- Ti(OMe)4 adsorbed on bare Ge(100), with buckled dimers (p(2×2)), non-dissociative adsorption, θ = 0.78 nm⁻²: r2SCAN+rVV10 shortest adsorbate–surface Ti–Ge distance 2.84 Å, shortest adsorbate–surface O–Ge distance 2.02 Å, largest Δr(Ti–O) upon adsorption 0.218 Å, largest Δr(C–O) upon adsorption 0.035 Å